Formula & Symmetry & Case & Functional & Result \\
\hline
Sc2Ti2N3 & C2/m & - & r²SCAN & plasma energy 2.7 eV; root mean square Fermi speed 0.28 ×10⁶ m/s; coupling weighted logarithmic mean phonon energy 40 meV; coupling weighted root mean square phonon energy 46 meV; lambda times mean square phonon energy 710 meV²; phonon energy below which half of lambda lies 39 meV \\
2H-MoTe$_{2}$ & P6$_{3}$/mmc & evaluated at temperature T = 300 K & r²SCAN+rVV10 & median speed (heat carriers along the best direction) 1.9 km/s; median lifetime (heat carriers along the best direction) 35 ps \\